Calculated properties

According to HSE, Mg$_4$Nb$_2$O$_9$ (magnesium niobium oxide) (P3) has a computed smallest direct gap of 3.845 eV and an energy relative to the P-3c1 order of 105.3 meV/atom.

According to GGA-PBEsol, holmium monoselenide (I4/mmm) (+2% [100] uniaxial strain) has a largest spin moment on one atom of 3.403 μB.

According to r²SCAN, the Hf-Ti-Pt-In compound HfTiPt$_9$In (I4/mmm) (external pressure of 4 GPa) has a volume of 15.5 Å³ per atom.

At the GGA-PBEsol level, MgAl3 (I4/mmm) (on the lattice of VAl3) shows a bulk modulus of 146 GPa.

According to r²SCAN+D3(BJ), C$_2$H$_8$ClN$_5$O (P$\bar{1}$) (-1.5% [001] uniaxial strain) has a computed band gap of 4.72 eV.

According to rev-vdW-DF2, TaWMoS$_6$ (tantalum tungsten molybdenum sulfide) (Cm) (biaxially strained by -1% in the (001) plane) has a volume of 17.9 Å³ per atom.

According to r²SCAN, Ca2RhPt3 (R-3m) has an energy of formation of -0.92 eV per atom.

According to r²SCAN+D3(BJ), C16H16N2S4 (P-1) (remark: doubtful) has a mean electron mass of 3.94 electron masses.